## amorphous SiO2 with 4.1 OH per nm², band of the Si-C stretch of CH2 bonded to C and Si (mixed with the skeletal bend at Si bonded to C, two Cl and O; one mode per cell) at the reacting site after the step O-H* + Si(nPr)Cl3 → O-Si(nPr)Cl2* + HCl, 1.5 nm² cell
GGA-PBEsol results
remark: one small patch, and a learned potential made the glass; the product may have lower forms
mean length of the stretching bonds: 1.844 Å

## bare buckled-dimer Si(100)-p(2×2) surface, band of the antisymmetric C-H stretch of CH3 bonded to N (the higher in wavenumber of 2 such; 2 modes per cell) at the reacting site after the step SiMe3(NMe2) → SiMe3* + NMe2*, supercell cross-section 1.2 nm²
GGA-PBEsol results
remark: the product may have lower forms
mean length of the stretching bonds: 1.105 Å